Calculated properties

[DD-r²SCAN] wurtzite GaN (P63mc), vacancy of Ga, net spin 1 μB at charge -2 and 0 μB at charge -3 (remark: such barriers missed their lab check, and real ones can be far lower): classical electron-capture energy barrier from the crossing of the configuration-coordinate curves, initial charge -2 = 0.09 eV, Marcus barrier for electron capture in charge state -2 = 0.12 eV, activation barrier for capture of a hole at charge -3, Marcus model = 1.36 eV
[DD-r²SCAN] diamond-cubic Ge (Fd-3m), O on Ge's site, net spin 1 μB at charge -1 and 0 μB at charge -2 (remark: it has rearranged away from the named sites; such barriers missed their lab check, and real ones can be far lower): classical electron-capture energy barrier from the crossing of the configuration-coordinate curves, initial charge -1 = 0.00 eV, Marcus barrier for electron capture in charge state -1 = 0.00 eV, activation barrier for capture of a hole at charge -2, Marcus model = 0.40 eV
[hybrid DFT (HSE06)] Si, point defect Sc_i, spin magnetic moments of 0 and 1 μB in charge states +3 and +2, respectively (remark: such barriers missed their lab check, and real ones can be far lower): classical hole-capture energy barrier from the crossing of the configuration-coordinate curves, initial charge +2 = 0.01 eV, activation barrier for capture of a hole at charge +2, Marcus model = 0.01 eV
[DFT (r2SCAN)] m-HfO2, point defect Ta_i, spin magnetic moments of 1 and 0 μB in charge states +4 and +3, respectively (remark: the spin is unsure; the host also self-traps holes; such barriers missed their lab check, and real ones can be far lower): classical hole-capture energy barrier from the crossing of the configuration-coordinate curves, initial charge +3 = 0.83 eV, activation barrier for capture of a hole at charge +3, Marcus model = 0.89 eV
[hybrid DFT (HSE06)] α-quartz SiO2 (P3221), Be on Si's site, net spin 1 μB at charge +1 and 0 μB at charge 0 (remark: the same atoms are lower as another defect; the spin is unsure; from an extrapolated curve; such barriers missed their lab check, and real ones can be far lower): classical hole-capture energy barrier from the crossing of the configuration-coordinate curves, initial charge 0 = 0.04 eV, activation barrier for capture of a hole at charge 0, Marcus model = 0.06 eV
[DD-r²SCAN] monoclinic ZrO2, point defect V_O, O site type: 4 × Zr at mean 2.21 Å, spin polarization 0 μB at q = 0 and 1 μB at q = -1 (remark: from an extrapolated curve; such barriers missed their lab check, and real ones can be far lower): classical electron-capture energy barrier from the crossing of the configuration-coordinate curves, initial charge 0 = 0.00 eV, Marcus barrier for electron capture in charge state 0 = 0.00 eV
[DD-r²SCAN] beta-Si3N4, point defect Sb_Si, spin state with total moment 1 μB for defect charge 0 and 0 μB for defect charge -1, metastable form of the defect at charge -1 (remark: one charge is never the lowest (negative U); such barriers missed their lab check, and real ones can be far lower): classical electron-capture energy barrier from the crossing of the configuration-coordinate curves, initial charge 0 = 0.76 eV, Marcus barrier for electron capture in charge state 0 = 0.45 eV, activation barrier for capture of a hole at charge -1, Marcus model = 2.09 eV
[DD-r²SCAN] 4H-SiC, point defect C_i, spin state with total moment 2 μB for defect charge 0 and 1 μB for defect charge -1, metastable form of the defect at charge 0 (remark: such barriers missed their lab check, and real ones can be far lower): classical electron-capture energy barrier from the crossing of the configuration-coordinate curves, initial charge 0 = 0.00 eV, Marcus barrier for electron capture in charge state 0 = 0.01 eV, activation barrier for capture of a hole at charge -1, Marcus model = 0.71 eV
[DFT (r2SCAN)] alpha-Al2O3, point defect Br_O, spin magnetic moments of 0 and 1 μB in charge states +1 and 0, respectively (remark: one charge is never the lowest (negative U); one vibration describes it poorly; one charge would lose its carrier to a band; from an extrapolated curve; such barriers missed their lab check, and real ones can be far lower): classical electron-capture energy barrier from the crossing of the configuration-coordinate curves, initial charge +1 = 0.88 eV, Marcus barrier for electron capture in charge state +1 = 0.72 eV, activation barrier for capture of a hole at charge 0, Marcus model = 1.77 eV
[DD-r²SCAN] β-Ga2O3 (C2/m), point defect V_O, at the O site with 3 Ga neighbors (average distance 1.91 Å), spin moment 1 μB in the +1 charge state and 0 μB in the 0 charge state, with the 0 charge state in a metastable structure (remark: one charge is never the lowest (negative U); the host also self-traps holes; from an extrapolated curve; such barriers missed their lab check, and real ones can be far lower): classical hole-capture energy barrier from the crossing of the configuration-coordinate curves, initial charge 0 = 0.96 eV
[DD-r²SCAN] GaAs, point defect V_Ga, spin magnetic moments of 3 and 2 μB in charge states 0 and -1, respectively (remark: the spin is unsure; the carrier changes its orbital on the way; from an extrapolated curve; such barriers missed their lab check, and real ones can be far lower): classical electron-capture energy barrier from the crossing of the configuration-coordinate curves, initial charge 0 = 0.55 eV, classical hole-capture energy barrier from the crossing of the configuration-coordinate curves, initial charge -1 = 0.01 eV
[HISS] monoclinic ZnGaInO4 (P2/m), nearest-neighbor N_O–V_O pair, ordered cations, at the O sites with nearest neighbours 2 Ga + 2 Zn (d_avg = 1.99 Å) and 2 Ga + 2 Zn (d_avg = 2.03 Å), spin moment 1 μB in the 0 charge state and 0 μB in the -1 charge state (remark: one charge is never the lowest (negative U); from an extrapolated curve; such barriers missed their lab check, and real ones can be far lower): classical hole-capture energy barrier from the crossing of the configuration-coordinate curves, initial charge -1 = 1.16 eV